Simulation summary

| Compound | Space group | Theory | Remark | Result |
|---|---|---|---|---|
| Si4GeSn3 | Pmm2, no. 25 | PBEsol | without LO-TO splitting | highest-frequency Γ mode without LO–TO splitting 425 1/cm |
| MgNi2O3 | C2/m, no. 12 | PET-OMat-S (machine-learned potential) | - | Hill shear modulus 95.34 GPa; isotropic Young's modulus in the Voigt–Reuss–Hill (VRH) scheme 240.5 GPa; ν (Hill average) 0.261; polycrystalline longitudinal sound velocity 7.301 km s⁻¹; transverse elastic wave velocity in the polycrystal 4.149 km s⁻¹; θ_D from the mean sound velocity 648.9 K |
| Cd2SbI | I-42d, no. 122 | PET-MAD-S 1.6 (machine-learned potential) | - | Hill shear modulus 7.37 GPa; isotropic Young's modulus in the Voigt–Reuss–Hill (VRH) scheme 20.18 GPa; elastic constant C11 28.83 GPa; elastic constant C12 22.84 GPa; elastic constant C13 22.48 GPa; elastic constant C33 39.60 GPa |
| MnGeN2 | P63/mmc | PET-OMat-S (machine-learned potential) | - | ΔH_f 0.03 eV per atom |